Calculated properties

(100) tetragonal AlIn2Sc5 surface (I4/mmm, tetragonal), 6.7 Å film by GGA-PBEsol → E_surf 1.2 J m⁻²
(101) tetragonal AlPt5 surface (P4/mmm, tetragonal), 10.8 Å film by HSE06 hybrid DFT (remark: doubtful: it includes the strain energy of another functional's geometry) → E_surf 1.7 J m⁻²
(010) orthorhombic Hg2SeTe surface (Pmn21, orthorhombic), 9.0 Å film by LAK (remark: doubtful: it includes the strain energy of another functional's geometry) → E_surf 0.1 J m⁻²
(11-20) rhombohedral As2CrSc surface (R-3m, rhombohedral), 3.8 Å film by HSE06 hybrid DFT (remark: doubtful: it includes the strain energy of another functional's geometry) → E_surf 1.2 J m⁻²
(11-20) rhombohedral Al2AsB3P4 surface (R3m, rhombohedral), 5.2 Å film by r2SCAN+D4 → E_surf 1.2 J m⁻²
(001) monoclinic Au3BiInSb surface (P21/m, monoclinic), 8.8 Å film by GGA-PBEsol → E_surf 0.5 J m⁻²
(11-20) rhombohedral Cd5S3Te2 surface (R3m, rhombohedral), 6.4 Å film by r2SCAN meta-GGA → E_surf 0.3 J m⁻²
(110) tetragonal SnVW surface (I4/mmm, tetragonal), 4.5 Å film by HSE06 hybrid DFT (remark: doubtful: it includes the strain energy of another functional's geometry) → E_surf 1.8 J m⁻²
(110) pyrite-type rhodium dioxide surface, 10.2 Å film by SevenNet-l3i5 (machine-learned potential) → E_surf 1.5 J m⁻²
TaCo2Ga (Fm-3m), (110) surface, 8.3 Å film by DFT-LDA (remark: doubtful: it includes the strain energy of another functional's geometry) → E_surf 2.3 J m⁻²
Au3GeSb (P-1), (100) surface, 8.5 Å film by HSE06 hybrid DFT (remark: doubtful: it includes the strain energy of another functional's geometry) → E_surf 0.5 J m⁻²
(10-10) trigonal Mo2Ta3W4 surface (P-3m1, trigonal), 7.8 Å film by r2SCAN meta-GGA → E_surf 3.4 J m⁻²